Computed values

- zinc blende InP (F4̄3m), sodium substitutional on indium (Na(In)), defect charge -2, concentration 1e20 cm⁻³, carrier-phonon scattering not included: PBEsol (partly with r2SCAN force constants) + T-matrix and Boltzmann transport (remark: the same calculation in r2SCAN missed its lab check on dopants that give free carriers; the defect's scattering is probably a little low) reduction of the lattice thermal conductivity at 300 K 70 %, added thermal resistivity at 300 K 46 m K/kW
- zinc-blende BP (F-43m), interstitial As, charge -1, no free-carrier scattering, 1e20 defects/cm³: r2SCAN + T-matrix and Boltzmann transport (remark: this method missed its lab check on dopants that give free carriers) reduction of the lattice thermal conductivity at 300 K 73 %, added thermal resistivity at 300 K 5.7 m K/kW
- diamond cubic Si (Fd3̄m), interstitial magnesium (Mgᵢ), defect charge +2, concentration 1e20 cm⁻³, carrier-phonon scattering not included: r2SCAN + T-matrix and Boltzmann transport (remark: this method missed its lab check on dopants that give free carriers) reduction of the lattice thermal conductivity at 300 K 30 %, added thermal resistivity at 300 K 2.6 m K/kW
- α-Al₂O₃, vacant O lattice site, defect charge q = 0, n_def = 1 × 10^20 cm^-3, orientation-averaged: PBEsol (partly with r2SCAN force constants) + T-matrix and Boltzmann transport (remark: the same calculation in r2SCAN missed its lab check; a lower structure may have been missed; this charge state may not be the stable one) reduction of the lattice thermal conductivity at 300 K 10 %, added thermal resistivity at 300 K 3.1 m K/kW
- cubic diamond (C), interstitial sodium (Naᵢ), defect charge +1, concentration 1e20 cm⁻³, carrier-phonon scattering not included: PBEsol (partly with r2SCAN force constants) + T-matrix and Boltzmann transport (remark: the same calculation in r2SCAN missed its lab check on dopants that give free carriers; from a small supercell, whose images affect the defect strongly) reduction of the lattice thermal conductivity at 300 K 75 %, added thermal resistivity at 300 K 1.3 m K/kW
- β-Si3N4 (P63/m), interstitial B, charge +1, no free-carrier scattering, 1e20 defects/cm³, averaged over directions: HSE06 (partly with r2SCAN force constants) + T-matrix and Boltzmann transport (remark: the same calculation in r2SCAN missed its lab check on dopants that give free carriers; the defect's scattering is probably a little low; this method makes the pure crystal's conductivity far too high; a defect's relative effect may be much too large) reduction of the lattice thermal conductivity at 300 K 47 %
- 3C-SiC (F-43m), Ge on Si's site, neutral, 1e20 defects/cm³: HSE06 (partly with r2SCAN force constants) + T-matrix and Boltzmann transport (remark: the same calculation in r2SCAN missed its lab check; may not be converged in the phonon mesh) reduction of the lattice thermal conductivity at 300 K 50 %, added thermal resistivity at 300 K 1.8 m K/kW
- w-AlN, tantalum substitutional on aluminum (Ta(Al)), neutral defect with 2 unpaired electrons, concentration 1 × 10²⁰ cm⁻³, directionally averaged: PBEsol (partly with r2SCAN force constants) + T-matrix and Boltzmann transport (remark: the same calculation in r2SCAN missed its lab check; leaves out scattering by the defect's spin or reorientation) reduction of the lattice thermal conductivity at 300 K 70 %, added thermal resistivity at 300 K 7.4 m K/kW
- GaInZnO₄ (R3m), lanthanum substitutional on zinc (La(Zn)), ordered approximant, 1e20 defects/cc, each with charge +1, excl. free-carrier scattering, directional avg.: HSE06 (partly with r2SCAN force constants) + T-matrix and Boltzmann transport (remark: the same calculation in r2SCAN missed its lab check on dopants that give free carriers; the defect's scattering is probably a little low; the real, disordered material conducts heat much less well; probably a little high, from the phonon mesh) reduction of the lattice thermal conductivity at 300 K 40 %, added thermal resistivity at 300 K 26 m K/kW
- alpha-Ga₂O₃ (R3̄c), carbon substitutional on oxygen (C(O)), charge state +4, off-site C (interstitial–vacancy-like), free-carrier scattering neglected, defect concentration 1×10²⁰ cm⁻³, directionally averaged: r2SCAN + T-matrix and Boltzmann transport (remark: this method missed its lab check on dopants that give free carriers; the defect's scattering is probably a little low) reduction of the lattice thermal conductivity at 300 K 39 %, added thermal resistivity at 300 K 39 m K/kW
- c-BN, arsenic substitutional on boron (As(B)), defect charge +2, concentration 1e20 cm⁻³, carrier-phonon scattering not included: HSE06 (partly with r2SCAN force constants) + T-matrix and Boltzmann transport (remark: the same calculation in r2SCAN missed its lab check on dopants that give free carriers; the defect's scattering is probably a little low; from a small supercell, whose images affect the defect strongly) reduction of the lattice thermal conductivity at 300 K 60 %, added thermal resistivity at 300 K 1.6 m K/kW
- zinc blende Ge₀.₅Si₀.₅ (F4̄3m), interstitial tungsten (Wᵢ), ordered approximant, 1×10²⁶ neutral defects/m³: PBEsol (partly with r2SCAN force constants) + T-matrix and Boltzmann transport (remark: the same calculation in r2SCAN missed its lab check; from a small supercell, whose images affect the defect strongly; the real, disordered material conducts heat much less well; the force constants are rough) reduction of the lattice thermal conductivity at 300 K 71 %, added thermal resistivity at 300 K 23 m K/kW
- B1 MgO, calcium substitutional on magnesium (Ca(Mg)), neutral defects at 1e20 cm⁻³: PBEsol (partly with r2SCAN force constants) + T-matrix and Boltzmann transport (remark: the same calculation in r2SCAN missed its lab check) reduction of the lattice thermal conductivity at 300 K 11 %, added thermal resistivity at 300 K 2.4 m K/kW
- ZB GaAs, tin substitutional on gallium (Sn(Ga)), defect charge +1, concentration 1e20 cm⁻³, carrier-phonon scattering not included: HSE06 (partly with r2SCAN force constants) + T-matrix and Boltzmann transport (remark: the same calculation in r2SCAN missed its lab check on dopants that give free carriers; the defect's scattering is probably a little low) reduction of the lattice thermal conductivity at 300 K 19 %, added thermal resistivity at 300 K 5.2 m K/kW
- diamond-cubic Ge (Fd3̄m), interstitial arsenic (Asᵢ), defect charge -1, concentration 1e20 cm⁻³, carrier-phonon scattering not included: HSE06 (partly with r2SCAN force constants) + T-matrix and Boltzmann transport (remark: the same calculation in r2SCAN missed its lab check on dopants that give free carriers; from a small supercell, whose images affect the defect strongly) reduction of the lattice thermal conductivity at 300 K 52 %, added thermal resistivity at 300 K 16 m K/kW
- zinc blende AlAs (F4̄3m), antimony substitutional on aluminum (Sb(Al)), defect charge +2, concentration 1e20 cm⁻³, carrier-phonon scattering not included: PBEsol (partly with r2SCAN force constants) + T-matrix and Boltzmann transport (remark: the same calculation in r2SCAN missed its lab check on dopants that give free carriers; the defect's scattering is probably a little low; from a small supercell, whose images affect the defect strongly) reduction of the lattice thermal conductivity at 300 K 58 %, added thermal resistivity at 300 K 20 m K/kW
- zinc-blende InAs (F-43m), Cl on As's site, charge +2, no free-carrier scattering, 1e20 defects/cm³: r2SCAN + T-matrix and Boltzmann transport (remark: this method missed its lab check on dopants that give free carriers; the defect's scattering is probably a little low; the host's gap nearly or wholly closes in this functional) reduction of the lattice thermal conductivity at 300 K 55 %, added thermal resistivity at 300 K 50 m K/kW
- zinc-blende GaP (F-43m), vacancy on Ga's site, charge -3, no free-carrier scattering, 1e20 defects/cm³: r2SCAN + T-matrix and Boltzmann transport (remark: this method missed its lab check on dopants that give free carriers; the defect's scattering is probably a little low; the change in the bonds probably reaches beyond the atoms calculated; a lower structure may have been missed; this charge state may not be the stable one) reduction of the lattice thermal conductivity at 300 K 69 %, added thermal resistivity at 300 K 21 m K/kW
- cubic AlP, tantalum substitutional on aluminum (Ta(Al)), charge state 0, 2 unpaired spins, defect concentration 1e20 cm⁻³: r2SCAN + T-matrix and Boltzmann transport (remark: this method missed its lab check; leaves out scattering by the defect's spin or reorientation) reduction of the lattice thermal conductivity at 300 K 63 %, added thermal resistivity at 300 K 16 m K/kW
- w-InN, gallium substitutional on indium (Ga(In)), defect charge q = 0, n_def = 1 × 10^20 cm^-3, orientation-averaged: r2SCAN + T-matrix and Boltzmann transport (remark: this method missed its lab check) reduction of the lattice thermal conductivity at 300 K 36 %, added thermal resistivity at 300 K 4.7 m K/kW
- m-HfO₂, vanadium substitutional on hafnium, direction-averaged, q = +1, n_def = 1e20 cm⁻³, carrier-phonon scattering not included: HSE06 (partly with r2SCAN force constants) + T-matrix and Boltzmann transport (remark: the same calculation in r2SCAN missed its lab check on dopants that give free carriers; the defect's scattering is probably a little low; the host's anharmonic force constants fit less well than usual) reduction of the lattice thermal conductivity at 300 K 26 %, added thermal resistivity at 300 K 27 m K/kW
- zinc blende GaSb (F4̄3m), indium substitutional on gallium (In(Ga)), neutral defects at 1e20 cm⁻³: r2SCAN + T-matrix and Boltzmann transport (remark: this method missed its lab check) reduction of the lattice thermal conductivity at 300 K 27 %, added thermal resistivity at 300 K 10 m K/kW
- cubic BAs (F4̄3m), nitrogen substitutional on arsenic (N(As)), neutral defects at 1e20 cm⁻³: r2SCAN + T-matrix and Boltzmann transport (remark: this method missed its lab check) reduction of the lattice thermal conductivity at 300 K 85 %, added thermal resistivity at 300 K 3.9 m K/kW
- cubic AlSb, magnesium substitutional on aluminum (Mg(Al)), defect charge -1, concentration 1e20 cm⁻³, carrier-phonon scattering not included: HSE06 (partly with r2SCAN force constants) + T-matrix and Boltzmann transport (remark: the same calculation in r2SCAN missed its lab check on dopants that give free carriers; the defect's scattering is probably a little low) reduction of the lattice thermal conductivity at 300 K 46 %, added thermal resistivity at 300 K 12 m K/kW
- wurtzite GaN, gold substitutional on gallium (Au(Ga)), charge state +1, 3 unpaired electrons, free-carrier scattering neglected, defect concentration 1 × 10²⁰ cm⁻³, directionally averaged: HSE06 (partly with r2SCAN force constants) + T-matrix and Boltzmann transport (remark: the same calculation in r2SCAN missed its lab check on dopants that give free carriers; the defect's scattering is probably a little low; leaves out scattering by the defect's spin or reorientation; from a small supercell, whose images affect the defect strongly) reduction of the lattice thermal conductivity at 300 K 63 %, added thermal resistivity at 300 K 7.1 m K/kW
- bixbyite In2O3 (Ia-3), Ca on In's site, C2-symmetric In site, charge -1, no free-carrier scattering, 1e20 defects/cm³: r2SCAN + T-matrix and Boltzmann transport (remark: this method missed its lab check on dopants that give free carriers; the defect's scattering is probably a little low) reduction of the lattice thermal conductivity at 300 K 4.4 %, added thermal resistivity at 300 K 3.4 m K/kW